Computed values

formula  symmetry  system  functional  remark  result
Dy6MgSc2HfS14  P2/m, No. 10  compare: mixture  DFT-LDA  4f levels left out  V_0 (LDA) 19.86 A^3/atom; formation energy in the local density approximation -2.056 eV/atom
Ca2Ge7O16  P-4b2, No. 117  (110) surface  r²SCAN  -  E_surf 1.1 J m-2
Zr2Be2C3  R-3m  -  r²SCAN  -  phonon-limited resistivity at 300 K along the most conductive direction (r2SCAN) 16.32 μΩ-cm; resistivity ratio of the least conductive to the most conductive direction at the r2SCAN level 1.23; phonon-limited resistivity at 77 K from the Ziman formula (r2SCAN) 0.80 μΩ-cm; relative temperature coefficient of the electron-phonon resistivity, d(ln ρ)/dT, at 300 K 0.528 % per K; Drude momentum relaxation time at T = 300 K calculated with r²SCAN 26.7 fs; ħω_p (r²SCAN) 3.24 eV
ordered Mg0.2Zn0.8O  I-4, No. 82  -  r2SCAN, without spin-orbit coupling, over all directions  -  electron effective mass m* 0.25 m_0
Na2SeO4  Cmcm, No. 63  -  G0W0 with spin-orbit coupling  -  calculated bandgap energy 7.5 eV
Sr2VMoO6  Fm-3m, No. 225  (311) surface  r²SCAN  -  E_surf 1.4 J m-2
BeGeP2  P-4m2  -  r²SCAN  -  average volume per atom 17 A^3/atom
HfN  P63/mmc, No. 194  wavelength: 1000, thickness: 10  r²SCAN  -  redness (a*) 0.00; b* value 8; chroma C* 8; flat-surface solar absorptance 41 %; luminous transmittance in daylight (10 nm film) 23 %; hyperbolic bandwidth 0.00 eV
InS  Pbca, No. 61  temperature: 300  r²SCAN  -  largest principal value of the r2SCAN BTE lattice thermal conductivity tensor at 300 K 7.09 W m⁻¹ K⁻¹; isotope-pure κ_ph at T = 300 K, averaged over directions (BTE, r2SCAN) 5.55 W m⁻¹ K⁻¹; four-phonon scattering rate of heat-carrying phonons normalized to their total rate at 300 K (Boltzmann equation, r2SCAN functional) 7.0 %; MFP below which phonons contribute 50% of κ_lat at 300 K (r²SCAN, BTE) 161.4 nm; κ_L along a at 300 K (BTE, r2SCAN) 4.22 W m⁻¹ K⁻¹; BTE-calculated b-direction phonon thermal conductivity κ_ph at 300 K in r2SCAN 5.29 W m⁻¹ K⁻¹
InGeTe2  P21/c  (120) surface  r2SCAN+rVV10  perhaps lowered by a distortion  E_surf 0.3 J m-2
In4S3  Pnnm  -  HSE  -  calculated minimum direct energy gap 1.13 eV
Na7CN2  R-3m, No. 166  -  r²SCAN  -  calculated bandgap energy 0.0 eV